Computed values

* Si3Ge2Sn in Cm, arsenic at the germanium position (AsGe) (next to 1 Ge, 1 Si and 2 Sn), substituted fraction x = 1/12: HSE06 calculated largest eigenvalue gap in the neighborhood of the Fermi level 0.682 eV, calculated electronic gap between occupied and empty levels 0.000 eV
* Ga2Ca3O6 (101) surface in I4/mmm, thickness t = 11.1 Å: r2SCAN+D3(BJ)-ATM electron affinity (EA) 3.03 eV
* PdCs₂I₂Br₄ in I4/mmm, neutral I on the Pd site, 36-atom supercell, referenced to the pure elements: HSE06 (remark: doubtful: it includes the strain energy of another functional's geometry) ΔEf 3.05 eV
* BiGaNi2Hf2 (100) surface in I-42d, thickness t = 8.5 Å: r2SCAN valence band maximum below the vacuum level 4.04 eV
* Nb2HfP in Cmcm, zirconium at the hafnium position (ZrHf), substituted fraction x = 1/6: MACE-MPA-0 (machine-learned potential) substitution energy E_sub 0.01 eV
* MgGa4O7 in C2/c: PBEsol calculated largest eigenvalue gap in the neighborhood of the Fermi level 2.625 eV, calculated electronic gap between occupied and empty levels 2.625 eV
* Zn4CdSeTe4 (100) surface in Imm2, thickness t = 4.3 Å: PBEsol valence band maximum below the vacuum level 5.44 eV
* PdY2Ca (110) surface in P4/mmm, thickness t = 10.0 Å: TM (remark: doubtful) average DOS within approximately ±0.2 eV of the Fermi level 1.034 states/eV per atom